First-principles data

Ca2 Ge1 N4 Si3 Sr2 (space group Pm) by HSEsol => density of states within about 0.4 eV of the Fermi level 0.161 states/eV per atom
CaCr2B6 (space group Immm), Fe substituting for Cr, 1 in 6 by MS1 (remark: doubtful: the average over energy may be far from the value at the Fermi level itself, and can even change the other way) => density of states within about 0.4 eV of the Fermi level 0.377 states/eV per atom
Br2 I2 Pt1 (space group P1̄), neutral I on the Br site (I_Br) (site 1 of 2), cell size N_atoms = 30 by rVV10 => calculated widest gap near the Fermi level 0.522 eV, calculated gap between filled and empty levels 0.522 eV
Al1 In1 N4 Sc2 (space group P4/mmm), (110) surface, slab thickness = 8.9 Å by GGA-PBEsol => electron affinity 3.4 eV
Ag1 Au1 Ba1 Mg1 (space group R3m), (112̄0) surface, slab thickness = 7.1 Å by GGA-PBEsol => surface energy 0.7 J/m²
Ga1 Hf5 Sb3 (space group P6₃/mcm), Pb replacing Sb (Pb_Sb), 1 of 12 replaced by MS0 (remark: doubtful: it includes the strain energy of another functional's geometry) => substitution energy 0.8 eV
Al1 Cl10 H4 In1 (space group P1) by MACE-MPA-0+D3(BJ) (machine-learned potential) => volume 25 Å³ per atom
A15 V₃Au (space group Pm3̄n), Cd replacing vanadium (Cd_V), 1 of 24 replaced by vdW-DF3-opt1 => density of states within about 0.4 eV of the Fermi level 1.309 states/eV per atom
Br5 Cs2 Ni1 (space group I4mm) by PBEsol+DMFT => largest lasting moment of a d shell in the paramagnet 1.088 μB, largest instantaneous moment of a d shell 1.429 μB
pyrite-type platinum pernitride, Mn replacing Pt (Mn_Pt), 1 of 16 replaced by HSE => calculated widest gap near the Fermi level 1.310 eV, calculated gap between filled and empty levels 1.310 eV, net spin moment of the cell 3 μB, largest spin moment on one atom 3.253 μB
As1 B1 Nb2 (space group P6₃/mmc) by r²SCAN => lattice constant a 3.386 Å, lattice constant c 12.01 Å
Hf2 Ru1 Si2 (space group P4/mbm), neutral Hf-site vacancy (V_Hf), cell size N_atoms = 30 by MVS => density of states within about 0.4 eV of the Fermi level 0.388 states/eV per atom
Al1 As8 Ga4 Sc3 (space group Pm) by PET-OMat-S (machine-learned potential) => volume 26 Å³ per atom
Ag1 Cs1 F6 Pb1 (space group P312), neutral interstitial Li atom (Liᵢ), cell size N_atoms = 27 by DFT-LDA => net spin moment of the cell 0.948 μB, largest spin moment on one atom 0.222 μB
Ni1 Rh4 Zn1, (100) film, slab thickness of about 13 Å, indexed in the ordered cell, Ni atoms nearest the surface replaced with Co by r²SCAN => magnetic moment 0.6 μB per atom
CsCl-type LuCd, (110) surface, slab thickness = 7.7 Å by HSE => calculated band gap 0.0 eV